Q: What does PET-OMAD-S (machine-learned potential) give for LaIn3Si2 (P6/mmm)?
A: The VRH shear modulus G is 5.44 GPa, the Young's modulus E in the Hill approximation is 15.82 GPa, the elastic stiffness c11 is 62.05 GPa, the elastic stiffness c12 is 57.89 GPa, the elastic stiffness c13 is 49.10 GPa and the elastic stiffness c33 is 94.68 GPa.